We ran LDA on Mg2SnPbS2Se2 in Cm (remark: doubtful: it includes the strain energy of another functional's geometry) and found that its energy of formation is -0.91 eV per atom.

We ran SCAN on ordered Sn0.25Ge0.125Si0.625 in No. 156 and found that its energy of formation is 0.18 eV per atom.

When HgAg2GeS3Te in No. 8 is calculated with PET-OMat-S (machine-learned potential), the energy of formation is -0.18 eV per atom.

When Ag3NbSe2Te2 in Cmm2 is calculated with rSCAN (remark: doubtful: it includes the strain energy of another functional's geometry), the energy of formation is -0.41 eV per atom.

We ran LDA on AlGa7N5As3 in No. 156 (remark: doubtful: it includes the strain energy of another functional's geometry) and found that its energy of formation is -0.37 eV per atom.

We ran r²SCAN+rVV10 on ordered NiTe0.25S0.75 in No. 6 and found that its energy of formation is -0.39 eV per atom.

We ran HSE on Sn4C5 in I4/m and found that its energy of formation is 1.89 eV per atom.

We ran GGA-PBEsol on diyttrium carbide in No. 164 and found that its energy of formation is -0.31 eV per atom.

We ran HSE on CuPdSrGe2 in No. 119 and found that its energy of formation is -0.57 eV per atom.

When W2TaCN2 in No. 8 is calculated with HSE, the energy of formation is -0.55 eV per atom.

We ran HSE on AgCuIn2S4 in I-42m and found that its energy of formation is -0.59 eV per atom.

We ran PET-OMat-S (machine-learned potential) on Al3P2Sb in I-4m2 and found that its energy of formation is -0.41 eV per atom.

When TaMoN in P4/nmm is calculated with optPBE-vdW, the energy of formation is -0.83 eV per atom.

When CaBeF4 in I41/a is calculated with GGA-PBEsol, the energy of formation is -3.61 eV per atom.

We ran LDA on LiGeNO in R3m and found that its energy of formation is -1.37 eV per atom.

When In4Ga3P3As4 in R3m is calculated with PET-OMat-S (machine-learned potential), the energy of formation is -0.26 eV per atom.